When In6AlSb7 in R3m is calculated with r2SCAN meta-GGA (remark: doubtful: the gap is so narrow that the bands may be inverted), the average electron effective mass is 0.02 m_0.

We ran HSE06 hybrid DFT on monoclinic CsRb₂NbSe₃Te in Cm, #8 and found that its distance from rubidium to the closest atom in its first coordination shell is 3.406 Å and its maximum distance from Rb to its first-shell neighbors is 3.785 Å.

We ran MS0 on rhombohedral Y₃GaAlSb₅ in R3m, #160 and found that its directionally averaged hole effective mass (harmonic mean) is 0.128 m_0.

We ran DFT (PBEsol) on cubic Rb₂PdH₆ in Fm-3m, #225 (+1.6% uniaxial strain along [110], other dimensions held) and found that its static dielectric constant is 6.

We ran DFT (PBEsol) on K2CaSn2S4 in C2/m and found that its Sn–neighbour distance averaged over the 3 closest atoms is 2.611 Å.

When rhombohedral K₂H₆GeO₆ in R-3, #148 is calculated with optPBE-vdW, the formation enthalpy is -1.4 eV atom⁻¹.

When orthorhombic SrYGa₂ in Amm2, #38 is calculated with MS2 (remark: doubtful: it includes the strain energy of another functional's geometry), the formation enthalpy is -0.5 eV atom⁻¹.

When InAl3AsPSb2 in Cm is calculated with SCAN+rVV10, the average electron effective mass is 0.25 m_0.

We ran DFT (PBEsol) on rhombohedral Mg₂Zn₅S₅Te₂ in R3m, #160 and found that its lowest optical-branch frequency at the BZ center (negative for an imaginary mode) is 28.86 cm-1.

We ran HSE06 hybrid DFT on orthorhombic KVTe₃ in C222₁, #20 and found that its atomic volume is 32 Å^3/atom.

We ran DFT-LDA on monoclinic HfSTe in C2/m, #12 and found that its atomic volume is 26 Å^3/atom.

When KAgZn3S4 in Cm is calculated with r2SCAN meta-GGA, the average electron effective mass is 0.23 m_0.

We ran DFT (PBEsol) on CuPt-ordered GaAlAs2 in R3m (at 1 GPa) and found that its lowest optical-branch frequency at the BZ center (negative for an imaginary mode) is 61.48 cm-1, its average lattice thermal conductivity at 300 K is 35.80 W/m-K, its in-plane (⊥ c) lattice thermal conductivity at 300 K is 37.11 W/m-K, its c-axis component of the lattice thermal conductivity tensor at 300 K is 33.16 W/m-K and its isotopically pure lattice thermal conductivity κ_pure at 300 K, averaged over x, y and z is 36.24 W/m-K. Measurements on Al0.5Ga0.5As (alloy, F-43m) at ambient pressure find a thermal conductivity of 11 W/(m K) (alloy).

When TaW2S2Se4 in P3m1 is calculated with rev-vdW-DF2 (remark: doubtful: it includes the strain energy of another functional's geometry), the formation enthalpy is -0.6 eV atom⁻¹.

When trigonal K₂ZnSnBi₂ in P3m1, #156 is calculated with HISS (remark: doubtful: the cell is unstable against strain in DFT), the elastic constant C11 is 52.13 GPa, the elastic constant C12 is 19.40 GPa, the elastic constant C13 is 7.29 GPa, the elastic constant C33 is 30.91 GPa and the elastic constant C44 is -15.66 GPa.

When monoclinic CaTl₂I₄ in C2/m, #12 is calculated with HSE06 hybrid DFT, the calculated electronic band gap is 3.1 eV.

When Ba2CoO3 in Immm is calculated with DFT-LDA, the total magnetic moment per atom is 0.3 μB per atom.

When rhombohedral Y₆SbO₁₂ in R-3, #148 is calculated with HSE06 hybrid DFT (remark: without LO-TO splitting), the highest-frequency Γ mode without LO–TO splitting is 702 cm-1.

When Pd2Au3In3 in P-62m is calculated with DFT (PBEsol) (remark: without LO-TO splitting), the highest-frequency Γ mode without LO–TO splitting is 192 cm-1.

We ran r2SCAN+D3(BJ) on AsS2 in C2/m (on the lattice of SbS2) and found that its mean nearest-neighbour distance is 2.159 Å and its average nearest-neighbor distance at the 5-coordinate As site is 2.586 Å.

We ran DFT (PBEsol) on rhombohedral SrNbO₂ in R-3m, #166 and found that its speed of sound (shear waves, polycrystal) is 3.084 km s⁻¹ and its Debye temperature derived from elastic moduli is 440.9 K.

When SrAu2Zn2 in I4/mmm is calculated with optPBE-vdW, the atomic volume is 22 Å^3/atom.

We ran r2SCAN meta-GGA on tetragonal KLiMgSe₂ in I-4m2, #119 and found that its atomic volume is 25 Å^3/atom.

When rhombohedral Mo₂PdTe₃Se₃ in R3, #146 is calculated with MS-PBEl, the total magnetic moment per atom is 0.0 μB per atom.

When cubic ZrCuZn₂ in F-43m, #216 is calculated with r2SCAN meta-GGA, the volumetric mass density is 7.800 g cm⁻³, the mean nearest-neighbour distance is 2.703 Å, the lattice constant a is 6.242 Å and the average nearest-neighbor distance at the 8-coordinate Cu site is 2.703 Å.

When Pb3ZnSe2Te2 in R3m is calculated with r2SCAN meta-GGA, the atomic volume is 30 Å^3/atom.

When monoclinic In₃AlAs₄ in Pm, #6 is calculated with rMS-RPBEl, the atomic volume is 28 Å^3/atom.

When Bi2Te3-type In2Te3 in R-3m (+4.5% uniaxial strain along [11-20], other dimensions held) is calculated with r2SCAN+D3(BJ)-ATM+SOC, the electronic density of states near the Fermi level (within about 0.2 eV) is 0.259 states/eV per atom.

We ran PET-OMat-S (machine-learned potential) on monoclinic Y₂Se₃ in C2/m, #12 (-3% biaxial strain in the (001) plane) and found that its lowest optical-branch frequency at the BZ center (negative for an imaginary mode) is 75.11 cm-1.

We ran HSE06 hybrid DFT on tetragonal Fe₆ZnSi in P4/mmm, #123 and found that its total magnetic moment per atom is 2.1 μB per atom.

When Cu2Sb-type MnAlGe in P4/nmm, #129 (-1% uniaxial strain along [001]) is calculated with SevenNet-0 (machine-learned potential), the elastic strain energy is 0.569 meV per atom and the axial stress under uniaxial loading (tensile positive) is -1.193 GPa.

We ran r2SCAN+D3(BJ) on LiAgSO4 in I-4 (remark: without LO-TO splitting) and found that its highest-frequency Γ mode without LO–TO splitting is 1097 cm-1.